| crystal | symmetry | method | result |
|---|---|---|---|
| monoclinic Ba2CePuO6 | P21/c, monoclinic | r2SCAN shifted to the HSE06 gap | direct absorption onset at α = 1 μm⁻¹ 3.27 eV; computed energy difference ΔE (absorption onset minus band gap) 0.27 eV; direct absorption onset at α = 10 μm⁻¹ 3.48 eV; optical absorption coefficient for vertical transitions at a wavelength of 589 nm 0.00 per μm; theoretical maximum power conversion efficiency of a 0.5 μm thick solar cell from direct absorption 2.4 % |
| orthorhombic Co3OF5 | Amm2, orthorhombic | r2SCAN+U | mh* along a 12 m_e; effective hole mass parallel to b 15 m_e; hole effective mass along the c axis 16 m_e |